First-principles data

1. Pt2Ni4Al5Ga [I4mm], close pair: hybrid DFT (HSE06) (remark: doubtful: it includes the strain energy of another functional's geometry) E_int of the pair (< 0 for attraction) 0.182 eV
2. Ti7RhAl4C4 [P-3m1], middle pair: PET-OMat-S (machine-learned potential) E_int of the pair (< 0 for attraction) 0.143 eV
3. BiSb11Te12 [P-3m1], middle pair: PET-MAD-S 1.6+D3(BJ) (machine-learned potential) E_int of the pair (< 0 for attraction) 0.004 eV
4. Ni11AsSi4 [P4/mmm], middle pair: hybrid DFT (HSE06) (remark: doubtful: it includes the strain energy of another functional's geometry) E_int of the pair (< 0 for attraction) 0.815 eV
5. CaCu4Al7Pb [P1], far pair: r2SCAN+rVV10+SOC (remark: doubtful: it includes the strain energy of another functional's geometry) E_int of the pair (< 0 for attraction) 0.147 eV
6. Sr8Cu7Pd [Pmm2], middle pair: DFT-PBEsol (remark: doubtful) E_int of the pair (< 0 for attraction) 0.057 eV
7. Zr2Sc16As6P9S3 [P1], close pair: hybrid DFT (HSE06) (remark: doubtful: it includes the strain energy of another functional's geometry) E_int of the pair (< 0 for attraction) -0.259 eV
8. Na4Ca2Ge2ICl11 [P1], middle pair: r2SCANh (remark: doubtful: it includes the strain energy of another functional's geometry) E_int of the pair (< 0 for attraction) -0.040 eV